We ran hybrid DFT (HSE06) on Pb3In2O5Se (P4/mmm) and found that its calculated energy gap is 0.63 eV.

When cubic HfSi3C4 (#215) (Imm2 atomic arrangement with 50% mixed pairs) is calculated with hybrid DFT (HSE06), the calculated energy gap is 2.31 eV.

In the lab, CuNb2O6 (phase not stated) shows a band gap of 1.9 eV (powder, p-type, solution combustion synthesis, calcined at 600 C). We ran hybrid DFT (HSE06) on monoclinic CuNb2O6 (#12) (remark: not the ground state) and found that its calculated energy gap is 3.38 eV.

We ran DD-r²SCANH on trigonal InSiS3 (#162) (ε_[1-100] = +1%, uniaxial) and found that its calculated energy gap is 2.59 eV.

We ran DFT (r2SCAN) on monoclinic Cu2CdIn2Se5 (#8) ((001) plane strained biaxially by +1.6%, remaining dimensions unchanged) and found that its calculated energy gap is 0.00 eV.

We ran DFT (r2SCAN) on cubic Mg6Si2NF (#225) and found that its calculated energy gap is 0.00 eV.

When CoRu2Sb (Fm-3m) (+2% biaxial strain in the (111) plane) is calculated with DFT (PBEsol), the calculated energy gap is 0.00 eV.

When In7GaTe3Se5 (P3m1) (at 1.5 GPa) is calculated with HSE06+D3, the calculated energy gap is 0.71 eV.

When orthorhombic EuAu (#63) is calculated with PBEsol+SOC, the calculated energy gap is 0.00 eV.

We ran GW (G0W0@r²SCAN) on Cd3Hg5O8 (P1) (at 8 GPa) and found that its calculated energy gap is 1.44 eV.

When monoclinic Cu4AlGa2BS8 (#5) ((001)-plane biaxial strain: -0.5%) is calculated with DFT (r2SCAN), the calculated energy gap is 1.85 eV.

When tetragonal RbKBrI (#123) ((110)-plane biaxial strain: +1.6%) is calculated with PBE0@PBE, the calculated energy gap is 5.82 eV.